First-principles data

Si(100)-(2×1), with one H on each dimer atom, band of the Hf-O stretch of O bonded to C and Hf (mixed with the O-C stretch of CH3 bonded to O; 2 modes per cell) at the reacting site after the step Si-H* + Hf(OMe)4 → Si-Hf(OMe)3* + MeOH, 1.2 nm² cell | rev-vdW-DF2 (remark: not checked against measurements; the product may have lower forms) | infrared band strength per cell for out-of-plane polarisation: 2.4 km/mol
bare α-Al2O3(0001), band of the antisymmetric N-C stretch of CH3 bonded to N (the higher in wavenumber of 2 such; one mode per cell) at the reacting site after the step SiMe2(NMe2)2 → SiMe2(NMe2)* + NMe2*, 1.4 nm² cell | r2SCAN+rVV10 (remark: not checked against measurements; other bonds also changed, which the equation doesn't show; the product may have lower forms) | infrared band strength per cell for out-of-plane polarisation: 0.0 km/mol
monoclinic HfO2(001) after amination, bearing bridging NH2 at 3.8 nm⁻² and bridging OH at 3.8 nm⁻², band of the O-H stretch of hydrogen-bonded OH bonded to two Hf (3 modes per cell) at the reacting site before the step N-H* + HfCl4 → N-HfCl3* + HCl, 1.1 nm² cell | rev-vdW-DF2 (remark: not checked against measurements) | infrared band strength per cell for out-of-plane polarisation: 3.7 km/mol
hydroxylated hexagonal La2O3(0001), with 10.0 OH per nm², band of the O-H stretch of weakly hydrogen-bonded OH bonded to three La (the higher in wavenumber of 2 such; 2 modes per cell) at the reacting site before the step O-H* + HfCl4 → O-HfCl3* + HCl, 1.2 nm² cell | r2SCAN+rVV10 (remark: not checked against measurements; one of several forms of this termination) | infrared band strength per cell for out-of-plane polarisation: 11 km/mol
adsorbate-free β-Ga2O3(010) surface, band of the antisymmetric N-C stretch of CH3 bonded to N (mixed with the skeletal bend at Ga bonded to N and three O; one mode per cell) at the reacting site after the step SiMe3(NMe2) → SiMe3* + NMe2*, 1.4 nm² cell | PBEsol (remark: not checked against measurements; the product may have lower forms; rough, from few k-points) | IR intensity per cell summed over both in-plane directions: 25 km/mol
adsorbate-free Mo(110), band of the antisymmetric deformation of CH3 bonded to three Mo (mixed with the umbrella of CH3 bonded to three Mo; the lower in wavenumber of 2 such; one mode per cell) at the reacting site before the step Me* → CH2* + H* (earlier: Me is adsorbed alone), 1.1 nm² cell | PBEsol (remark: not checked against measurements) | infrared band strength per cell for out-of-plane polarisation: 20 km/mol
β-Si3N4(0001) surface terminated with 6.0 NH2 and 6.0 NH per nm², band of the rock of CH3 bonded to N (the higher in wavenumber of 2 such; 3 modes per cell) at the reacting site after the step N-H* + Hf(NMe2)4 → N-Hf(NMe2)3* + HNMe2, 1.5 nm² cell | PBEsol (remark: not checked against measurements; the product may have lower forms; rough, from few k-points) | IR intensity per cell summed over both in-plane directions: 160 km/mol
α-cristobalite SiO2(101) surface with 4.9 single silanol groups per nm², band of the antisymmetric C-H stretch of CH3 bonded to N (the lower in wavenumber of 2 such; 6 modes per cell) at the reacting site after the step Hf-O-H* + Hf(NMe2)4 → Hf-O-Hf(NMe2)3* + HNMe2 (earlier: HfCl4 binds at O-H and loses Cl as HCl, then H2O replaces the grafted group's Cl with OH, releasing HCl (three times)), 1.6 nm² cell | r2SCAN+rVV10 (remark: not checked against measurements; the product may have lower forms) | infrared band strength per cell for out-of-plane polarisation: 69 km/mol